Computed values

Within DFT-r2SCAN, a ReIrGa5Si(021) slab (space group C2/m, monoclinic) is found to have a surface energy per unit area of 0.96 J m-2.
Li7Be4Mo9Si14N36 (space group Amm2, orthorhombic) was studied in r2SCAN+rVV10, where its mass per unit volume equals 4.61 g/cm3, its energy relative to competing phases equals 2 meV per atom, its cohesion energy equals 5.77 eV per atom and its DOS at the Fermi level equals 0.05 per eV per atom.
LiTlI4 (space group I-4) was studied in G0W0 with spin-orbit coupling, where its computed band gap E_g equals 2.57 eV.
a chalcopyrite MgGeP2(116) slab was studied in r2SCAN+rVV10, where its surface energy per unit area equals 1.01 J m-2.
Within DFT-r2SCAN, Pd5PbBi (space group I4/mmm, tetragonal) is found to have a compression modulus of 133 GPa.
Within DFT-r2SCAN, Ti3AlC2 (space group P6_3/mmc, hexagonal) is found to have a total magnetic moment per atom of 0.00 μ_B/atom.
Within DFT-r2SCAN, the (103) surface of CuFeS2 (space group I-42d) is found to have a surface energy per unit area of 0.79 J m-2.
Y2Be2O5 (space group C2/c, monoclinic) was studied in DFT-HSE06, where its computed band gap E_g equals 5.99 eV.